DFT results

Calculations on Al–F bond cleavage (Al(CH3CH(CH2)CH3)3F* → Al(CH3CH(CH2)CH3)3* + F*) on the Al/Ru termination of RuAl(110) with r2SCAN+rVV10//rev-vdW-DF2 (remark: the same calculation in rev-vdW-DF2 missed its lab check; the slab's lower magnetic state isn't used) yield an activation barrier from the adsorbed reactant of 0.39 eV.

Calculations on the loss of one H atom from adsorbed BH2 to the Rh(100) surface, leaving BH* and H* with rev-vdW-DF2 (remark: this method missed its lab check) yield an activation barrier from the adsorbed reactant of 0.13 eV.

Calculations on H2O* → OH* + H* on Ir(111) already carrying 7.8 × 10¹⁴ CO/cm² (cell cross-section 1.03 nm^2) with optB88-vdW//rev-vdW-DF2 (remark: the same calculation in rev-vdW-DF2 missed its lab check on clean surfaces' barriers; the layer rearranges into a higher form than its reference, and a lower one may exist) yield an activation barrier from the adsorbed reactant of 0.92 eV, a reverse activation barrier from the separately adsorbed products of 0.55 eV and an energy of the transition state relative to the gas-phase reactant of 0.60 eV.

Calculations on the reaction Ru(cymene)(tmm)* → Ru(cyclo[C(CH(CH3)2)CHCHC(CH2)CHCH])(tmm)* + H* on Ru(0001) precovered with 7.5 NH per nm² (1.59 nm² cell, cymene: p-cymene, tmm: trimethylenemethane) with optB88-vdW//rev-vdW-DF2 (remark: the same calculation in rev-vdW-DF2 missed its lab check on clean surfaces' barriers; the layer has a lower arrangement that the search missed) yield an activation barrier from the adsorbed reactant of 1.06 eV.

With r2SCAN+rVV10//rev-vdW-DF2, we obtain for the reaction Mo((CH3)3CN)2(N(CH3)2)2* → Mo(CH3C(CH2)(CH3)N)((CH3)3CN)(N(CH3)2)2* + H* on Mo(321) precovered with 7.8 H per nm² (cell cross-section 1.67 nm^2) (remark: the same calculation in rev-vdW-DF2 missed its lab check on clean surfaces' barriers) an activation barrier from the adsorbed reactant of 0.64 eV, an energy of the transition state relative to the gas-phase reactant of -4.09 eV and an energy of the transition state less that on the clean surface, both relative to the gas of 0.63 eV.

Calculations on the step Si2Cl6* → SiCl2SiCl3* + Cl* on Cp-precovered CoSi(100) (Co/Si termination, 1.9 Cp nm⁻²) (cell cross-section 1.56 nm^2) with RPBE//rev-vdW-DF2 (remark: the reactant is unbound in this method, so this means little) yield an activation barrier from the adsorbed reactant of 0.05 eV.